Simulation summary

When a (110)-oriented surface of PtGaTaO6 (platinum gallium tantalum oxide) (space group P42nm) (terminated by 3 O, with Pt2Ga2Ta2O6 beneath, from the bulk band edges) is calculated with DFT-HSE06, the electron affinity χ is 5.66 eV.
When a (0001)-oriented surface of VFe4AlSi2 (vanadium iron aluminum silicide) (space group R-3m) (Al-terminated, with Fe beneath, from the bulk band edges) is calculated with DFT-r2SCAN, the electron affinity χ is 3.95 eV.
When a (001)-oriented surface of GaAsO4 (gallium arsenate) (space group C2221) (terminated by a half-occupied layer of Ga, with O beneath, from the bulk band edges) is calculated with DFT-r2SCAN, the electron affinity χ is 4.75 eV.
When a (10-11)-oriented surface of Ca4PtO6 (calcium platinum oxide) (space group R-3c) (Ca-terminated, with O beneath, from the bulk band edges) is calculated with DFT-HSE06, the electron affinity χ is 0.84 eV.
When a (20-1)-oriented surface of Zn(N3)2 (zinc azide) (space group C2) (terminated by a half-occupied layer of N, with N beneath, from the bulk band edges) is calculated with DFT-r2SCAN, the electron affinity χ is 2.94 eV.
We ran DFT-HSE06 on a (20-1)-oriented surface of Sn2O3 (tin sesquioxide) (space group C2/m) (Sn-terminated, with O beneath, from the bulk band edges) and found that its electron affinity χ is 3.48 eV.
When the (001) surface of BiSnBS4 (space group P21) (ending in Bi over S, from the bulk band edges) is calculated with r²SCAN+rVV10, the electron affinity χ is 3.34 eV.
We ran DFT-HSE06 on a (001)-oriented surface of NiFeO(PO4) (space group Pnma) (terminated by 2 O, with Fe beneath, from the bulk band edges) and found that its electron affinity χ is 4.15 eV.
When a (0001)-oriented surface of SrZr4(AsO4)6 (space group R-3) (Zr-terminated, with 3 O and 3 O beneath, from the bulk band edges) is calculated with DFT-r2SCAN, the electron affinity χ is 2.82 eV.
We ran DFT-HSE06 on a (102)-oriented surface of SrAgSeF (space group P4/nmm) (AgF-terminated, with Se beneath, from the bulk band edges) and found that its electron affinity χ is 2.84 eV.
When a (100)-oriented surface of PdO2 (palladium dioxide) (space group Pnnm) (O-terminated, with Pd beneath, from the bulk band edges) is calculated with DFT-HSE06, the electron affinity χ is 7.09 eV.
We ran DFT-r2SCAN on the (110) surface of Ruddlesden–Popper Sr3Ti2O7 (space group I4/mmm) (ending in half a plane of O over Sr3Ti2O3, from the bulk band edges) and found that its electron affinity χ is 3.69 eV.
When a (31-2)-oriented surface of Ag3VO4 (silver orthovanadate) (space group C2/c) (O-terminated, with 2 O beneath, from the bulk band edges) is calculated with DFT-r2SCAN, the electron affinity χ is 4.39 eV.
We ran DFT-HSE06 on a (11-1)-oriented surface of Ba3IrO6 (barium iridium oxide) (space group C2/m) (O-terminated, with Ba beneath, from the bulk band edges) and found that its electron affinity χ is 2.51 eV.
When the (001) surface of CdZn4Se5 (space group I-4m2) (ending in half a plane of Zn over Se, Zn, Se, Zn, Se and Cd, from the bulk band edges) is calculated with DFT-HSE06, the electron affinity χ is 3.85 eV.
We ran DFT-r2SCAN on a (100)-oriented surface of BaTi2O5 (barium dititanate) (space group C2/m) (O-terminated, with Ba beneath, from the bulk band edges) and found that its electron affinity χ is 3.83 eV.